DFT results

Formula; Case; Theory; Remark; ΔE_ads for the molecularly adsorbed state (negative = stable) [eV]
clean copper (111) surface; "(2,4-dimethylpentadienyl)(ethylcyclopentadienyl)ruthenium adsorbed on a full inhibitor layer of aniline (bound by aniline → C6H6N* + ½ H2; 5.4 per nm²), 1.48 nm² cell"; optB88-vdW//r2SCAN+rVV10; not checked against measurements; -0.66